Y2AuZn7 [C222] by GGA-PBEsol (remark: doubtful: it relaxed to a cell whose proportions differ from the given one's by over 8%) -> near-Fermi-level density of states (DOS, window half-width ≈ 0.4 eV) 0.530 states/eV per atom
IrRhZnAl [F-43m] by GGA-PBEsol -> near-Fermi-level density of states (DOS, window half-width ≈ 0.4 eV) 0.303 states/eV per atom
WSi4C5 [R3m] by vdW-DF-cx -> near-Fermi-level density of states (DOS, window half-width ≈ 0.4 eV) 0.255 states/eV per atom
Hf2Ti3N4 [P-3m1], Zr substituting for Ti (3-fold site), 1 in 12 by HSE06 -> near-Fermi-level density of states (DOS, window half-width ≈ 0.4 eV) 0.333 states/eV per atom